First-principles data

According to r2SCAN, without spin-orbit coupling, at 300 K, Cd2Sn3O8 (P4332) has an electron density-of-states effective mass of 0.25 m_e and a m*_DOS,h of 12.56 m_e.
According to a calculation of effective masses (r2SCAN on HSE06's structure, without spin-orbit coupling), monoclinic Al(NO3)3·6H2O (C2/c) has an electron density-of-states effective mass of 7.89 m_e, a m*_DOS,h of 26.14 m_e, a closest approach in energy of the next band to the lowest conduction band in the vicinity of the CBM of 0.00 eV, a smallest principal value of the conduction-band effective mass tensor of 8.65 m_e, an electron effective mass in the heaviest direction of 20.33 m_e and a splitting between the spin-up and spin-down conduction band minima of 0.00 eV.
At the r2SCAN+rVV10 level, tetragonal GeO5Sr3 (I4cm) shows an electron density-of-states effective mass of 0.41 m_e, a m*_DOS,h of 11.30 m_e, a closest approach in energy of the next band to the lowest conduction band in the vicinity of the CBM of 1.56 eV, a smallest principal value of the conduction-band effective mass tensor of 0.39 m_e, an electron effective mass in the heaviest direction of 0.44 m_e and a splitting between the spin-up and spin-down conduction band minima of 0.00 eV.
At the r2SCAN, without spin-orbit coupling, at 300 K level, Mg2Te3O8 (C2/c) shows an electron density-of-states effective mass of 2.50 m_e and a m*_DOS,h of 3.71 m_e.
At the a calculation of effective masses (r2SCAN on HSE06's structure, without spin-orbit coupling) level, monoclinic Hf3O8Sn (P2) shows an electron density-of-states effective mass of 1.15 m_e, a m*_DOS,h of 5.48 m_e, an avg. m_h* of 3.53 m_e, a closest approach in energy of the next band to the lowest conduction band in the vicinity of the CBM of 1.04 eV, a smallest principal value of the conduction-band effective mass tensor of 0.94 m_e and an electron effective mass in the heaviest direction of 1.82 m_e.
At the r2SCAN+rVV10 level, rhombohedral InSbTe3 (R3m) shows an electron density-of-states effective mass of 0.47 m_e, a m*_DOS,h of 2.95 m_e, a closest approach in energy of the next band to the lowest conduction band in the vicinity of the CBM of 1.16 eV, a smallest principal value of the conduction-band effective mass tensor of 0.17 m_e, an electron effective mass in the heaviest direction of 0.24 m_e and a splitting between the spin-up and spin-down conduction band minima of 0.00 eV.
According to r2SCAN+rVV10, orthorhombic Se4SrY2 (Pnma) has an electron density-of-states effective mass of 0.61 m_e, a m*_DOS,h of 1.18 m_e, a closest approach in energy of the next band to the lowest conduction band in the vicinity of the CBM of 0.22 eV, a smallest principal value of the conduction-band effective mass tensor of 0.30 m_e, an electron effective mass in the heaviest direction of 1.16 m_e and a splitting between the spin-up and spin-down conduction band minima of 0.00 eV.
According to a calculation of effective masses (r2SCAN on HSE06's structure, without spin-orbit coupling), GaAlBr4 (Pnna) has an electron density-of-states effective mass of 2.83 m_e, a m*_DOS,h of 10.28 m_e, an avg. m_h* of 9.49 m_e, a closest approach in energy of the next band to the lowest conduction band in the vicinity of the CBM of 0.00 eV, a smallest principal value of the conduction-band effective mass tensor of 1.03 m_e and an electron effective mass in the heaviest direction of 2.50 m_e.
At the a calculation of effective masses (r2SCAN on HSE06's structure, without spin-orbit coupling) level, tetragonal Ba2HfO4 (I4/mmm) shows an electron density-of-states effective mass of 0.56 m_e, a m*_DOS,h of 4.95 m_e, an avg. m_h* of 1.80 m_e, a closest approach in energy of the next band to the lowest conduction band in the vicinity of the CBM of 0.15 eV, a smallest principal value of the conduction-band effective mass tensor of 0.49 m_e and an electron effective mass in the heaviest direction of 0.78 m_e.
At the r2SCAN, without spin-orbit coupling, at 300 K level, orthorhombic dicalcium germanide shows an electron density-of-states effective mass of 0.40 m_e and a m*_DOS,h of 0.84 m_e.
At the r2SCAN+rVV10, without spin-orbit coupling, at 300 K level, monoclinic In5KS8 (Cm) shows an electron density-of-states effective mass of 0.20 m_e and a m*_DOS,h of 3.17 m_e.
According to r²SCAN, Lu2SiI2 (R-3m) has an electron density-of-states effective mass of 1.73 m_e, a m*_DOS,h of 2.02 m_e, a closest approach in energy of the next band to the lowest conduction band in the vicinity of the CBM of 2.62 eV, a smallest principal value of the conduction-band effective mass tensor of 0.23 m_e, an electron effective mass in the heaviest direction of 8.22 m_e and a splitting between the spin-up and spin-down conduction band minima of 0.00 eV.